First-principles data

A15 Cr3Ge was studied in DFT-r2SCAN, where its D(E) averaged from about 0.4 eV below to about 0.4 eV above E_F equals 0.714 states/eV per atom.

Within DFT-HSE06, Se_i⁰ in Co5Se8 (cobalt selenide) (I-4m2) (26-site supercell) is found to have a D(E) averaged from about 0.4 eV below to about 0.4 eV above E_F of 0.267 states/eV per atom.

NiSnSb (R-3m) was studied in OFR2, where its D(E) averaged from about 0.4 eV below to about 0.4 eV above E_F equals 0.505 states/eV per atom.

Within N12, LaIr2Al3 (Cmcm) is found to have a D(E) averaged from about 0.4 eV below to about 0.4 eV above E_F of 0.492 states/eV per atom.

CaRh2GeP (I4mm) was studied in revTPSS, where its D(E) averaged from about 0.4 eV below to about 0.4 eV above E_F equals 0.485 states/eV per atom.

C_N (site 2 of 2) in TaCrN (tantalum chromium nitride) (P31m) (1 out of 9) was studied in r2SCAN+rVV10, where its D(E) averaged from about 0.4 eV below to about 0.4 eV above E_F equals 0.654 states/eV per atom.

Zr3Ti4NiSi8 (zirconium titanium nickel silicide) (Pm) was studied in OFR2, where its D(E) averaged from about 0.4 eV below to about 0.4 eV above E_F equals 0.479 states/eV per atom.

Within DFT-HSE06, Cu_Ru in intermetallic RuNi3Al4 (Cmmm) (1 out of 4) is found to have a D(E) averaged from about 0.4 eV below to about 0.4 eV above E_F of 0.306 states/eV per atom.

Within DFT-HSE06, Y_Hf in intermetallic Hf2V3Rh (R-3m) (1 out of 8) (remark: doubtful: the average over energy may be far from the value at the Fermi level itself, and can even change the other way) is found to have a D(E) averaged from about 0.4 eV below to about 0.4 eV above E_F of 0.594 states/eV per atom.

Within r2SCAN+SOC, Ag_Cu (8-fold site) in intermetallic YCu3Ga2 (Cmmm) (1 out of 18) is found to have a D(E) averaged from about 0.4 eV below to about 0.4 eV above E_F of 0.350 states/eV per atom.

Within DFT-PBEsol, Nb_Ta in TaCoSi (tantalum cobalt silicide) (Pnma) (1 out of 8) is found to have a D(E) averaged from about 0.4 eV below to about 0.4 eV above E_F of 0.468 states/eV per atom.

Within DFT-HSE06, Pb_Ta in Ta2Nb2MoP5 (tantalum niobium molybdenum phosphide) (P-6m2) (1 out of 6) is found to have a D(E) averaged from about 0.4 eV below to about 0.4 eV above E_F of 0.273 states/eV per atom.

ordered Sn1.5Si5.5C (P3m1) was studied in DFT-HSE06, where its D(E) averaged from about 0.4 eV below to about 0.4 eV above E_F equals 0.064 states/eV per atom.

Ti3VC3N (Cm) was studied in DFT-HSE06, where its D(E) averaged from about 0.4 eV below to about 0.4 eV above E_F equals 0.255 states/eV per atom.

Sb substituting for Ge (site 1 of 5) in SnSi6C2Ge5 (P1) (1 in 10) was studied in DFT-r2SCAN, where its D(E) averaged from about 0.4 eV below to about 0.4 eV above E_F equals 0.126 states/eV per atom.

Nb3Mo3SnGe (R3) was studied in r2SCAN+SOC, where its D(E) averaged from about 0.4 eV below to about 0.4 eV above E_F equals 0.431 states/eV per atom.

Within vdW-DF-cx, N_i⁰ in MgZr3N (magnesium zirconium nitride) (Cmcm) (30-site supercell) is found to have a D(E) averaged from about 0.4 eV below to about 0.4 eV above E_F of 0.631 states/eV per atom.

Ga13C2 (gallium carbide) (R-3m) was studied in DFT (LDA), where its D(E) averaged from about 0.4 eV below to about 0.4 eV above E_F equals 0.291 states/eV per atom.

In_Zr⁰ in intermetallic ZrIn6 (Fm-3m) (28-site supercell) was studied in DFT-HSE06, where its D(E) averaged from about 0.4 eV below to about 0.4 eV above E_F equals 0.434 states/eV per atom.

Within DFT-PBEsol, intermetallic CaLa2In (P4/mmm) is found to have a D(E) averaged from about 0.4 eV below to about 0.4 eV above E_F of 1.147 states/eV per atom.

Sn_Ga (site 1 of 3) in intermetallic Sr2Au3CuGa4 (C222) (1 out of 12) was studied in DFT-r2SCAN, where its D(E) averaged from about 0.4 eV below to about 0.4 eV above E_F equals 0.404 states/eV per atom.

Within DFT-PBEsol, W_Ti in intermetallic Ti2VAu (P42/mmc) (1 out of 16) is found to have a D(E) averaged from about 0.4 eV below to about 0.4 eV above E_F of 1.043 states/eV per atom.

Within DFT (LDA), O_i⁰ in TiMo2SiC4 (P3m1) (32-site supercell) is found to have a D(E) averaged from about 0.4 eV below to about 0.4 eV above E_F of 0.296 states/eV per atom.

intermetallic ScAg5 (P4/mmm) was studied in HSE12s, where its D(E) averaged from about 0.4 eV below to about 0.4 eV above E_F equals 0.352 states/eV per atom.